Simulation summary

Compound & System & Functional & Remark & Bond distance R(O–Si) [Å] & r(O_surf–Si_ads) [Å] \\
\hline
(101) face of alpha-cristobalite SiO$_{2}$ carrying 4.9 hydroxyls per square nanometre as single silanols & surface O atom (bonded to Si, and to Si of the adsorbate; level with the adsorbate-free surface's top heavy atom) beside the adsorbed product of the step O-H* + SiH(NMe2)3 → O-SiH(NMe2)2* + HNMe2, surface coverage 0.61 nm⁻² & r2SCAN+rVV10 & the product may have lower forms & 1.61 & 1.62 \\